Simulation summary

| crystal | space group | system | method | remark | electron effective mass [m0] | expt. |
|---|---|---|---|---|---|---|
| HfGeSi2O8 | I-4m2 | - | PBEsol | - | 0.38 | - |
| ScCu2InO4 | C2/m | biaxial ε_∥ = -3%, (010) plane | LDA | - | 0.51 | - |
| Al3PAsSb | P3m1 | - | mBJ | - | 0.38 | - |
| CdInS2Br | C2/m | - | r2SCAN+D3(BJ) | - | 0.48 | - |
| Li2CdSiSe4 | I-4 | - | PBE+D3(BJ) | - | 0.26 | - |
| Nb2O5 | Pmmn | - | PBE | - | 0.63 | Nb2O5 (α): electron mass = 4 m_e (oxygen-deficient, n-type, Seebeck effect) |
| In4Ga4SSe7 | P3m1 | - | r2SCAN+D3(BJ) | - | 0.16 | - |
| Cu2InGaS4 | I-4 | - | PBEsol | - | 0.08 | - |
| HfTiO4 | Pmn21 | - | LDA | - | 0.92 | - |
| Fe2GeS2Se | Pc | -0.8% uniaxial strain along [001] | GLLB-SC | - | 1.05 | - |
| H2InFeO4 | Pm | - | LDA | doubtful | 4.44 | - |
| CdHgI4 | P-4m2 | - | PBE+D3 | - | 0.23 | - |
| GaAl3In2N6 | P3m1 | - | PBE | - | 0.18 | - |
| NbNO | I4_1md | pressure: 16 GPa | RPBE | - | 0.31 | - |
| hexagonal La2O3 | P-3m1 | +1.5% biaxial strain in the (10-10) plane, other dimensions held | r2SCAN+D4 | - | 1.31 | - |
| Zn2SnGeO6 | R3 | - | AM05 | - | 0.19 | - |